Within MACE-MPA-0 (machine-learned potential), GaTiO [No. 129] is found to have a volume of 13.3 Å³ per atom.

Pb3SnSe4 [No. 166] (-1% (0001) biaxial strain) was studied in DFT-PBEsol, where its E_strain equals 1.309 meV/atom and its ⟨σ∥⟩ (tension positive) equals -0.757 GPa.

BaSrAg2P2 [No. 164] (-1.2% (0001) biaxial strain) was studied in PBEsol+SOC, where its volume equals 23.4 Å³ per atom.

Ba3P2O2Se6 [No. 164] (+1.5% (0001) biaxial strain) was studied in DFT (r2SCAN), where its unit-cell edge length a equals 7.385 Å, its lattice parameter c equals 7.927 Å, its mass per unit volume equals 4.345 g cm⁻³, its mean nearest-neighbour (NN) spacing equals 2.137 Å, its minimum distance from O to its nearest neighbors equals 1.514 Å and its distance from oxygen to the furthest atom in its first coordination sphere equals 1.514 Å.